Calculated properties

Formula; Symmetry; Functional; Remark; Result
Li3SmTb2Te6; C2/m; r2SCAN+rVV10; 4f levels left out; "energy above hull (E_hull) 0.0 meV per atom; calculated density 6.03 g cm⁻³; DFT+SOC formation energy -1.516 eV/atom"
GeHfTe; P4/nmm; r2SCAN+rVV10; -; "elastic modulus c11 184 GPa; elastic modulus c12 45.8 GPa; elastic modulus c13 25.4 GPa; elastic modulus c33 35.8 GPa; elastic modulus c44 32.1 GPa; elastic modulus c66 81.1 GPa"
BePuF5; C2/c; r2SCAN shifted to the HSE06 gap; -; "E_onset (direct absorption, α = 1/μm) 3.87 eV; calculated optical absorption onset relative to Eg 0.01 eV; E_onset (direct absorption, α = 10/μm) 6.84 eV; direct-transition absorption coefficient α(589 nm) 0.00 per μm; theoretical maximum power conversion efficiency of a 0.5 μm thick solar cell from direct absorption 0.1 %"
C5H6BrClN4; C2/c; r2SCAN+rVV10; -; calculated bandgap energy 3.51 eV
Na2Ru(OH)6; P-3; r2SCAN+rVV10 shifted to the HSE06 gap; -; "ordinary index no at 589 nm (E ⊥ c) 1.79; refractive index along the c axis at 589 nm 1.85"
Fe4Ga4La3; I-43m; r2SCAN; -; calculated bandgap energy 0.00 eV
ordered YPd2In0.5Ga1.5; P-4m2; r2SCAN; -; "wavelength of the reflectance dip 460 nm; reflectivity at the dip 39 %"
BaFe2Nb2O9; Fmm2; r2SCAN+U; -; "avg. Bader vol. (Ba) 19.6 Å^3; avg. Bader vol. (Fe) 9.5 Å^3; avg. Bader vol. (Nb) 9.0 Å^3; avg. Bader vol. (O) 15.2 Å^3"
Cs2Sc2Te6U; C2/m; r2SCAN+rVV10; -; "electron occupation of the 5s subshell per tellurium atom 1.8; occupied Te 5s band centre relative to the VBM -10.58 eV; electron occupation of the 5p subshell per tellurium atom 4.7; occupied Te 5p band centre relative to the VBM -2.09 eV"
AlCoPdSc; F-43m; r2SCAN; -; "L* (CIELAB colour) 76; CIELAB a* -7; color parameter b* 10; chroma (C*ab) 12"
Mg4MnN4; P-1; r2SCAN shifted to the HSE06 gap; -; "refractive index n (λ → ∞) 2.62; high-frequency dielectric constant ε∞ 6.86; real part of the complex refractive index at 589 nm 2.56; optical birefringence (λ → ∞) 0.433; birefringence at 589 nm 0.614; E_onset (direct absorption, α = 1/μm) 1.52 eV"
Cl8FrGa3; C2/m; r2SCAN+rVV10; -; "avg. Bader vol. (Fr) 43.6 Å^3; avg. Bader vol. (Ga) 15.8 Å^3; avg. Bader vol. (Cl) 33.1 Å^3"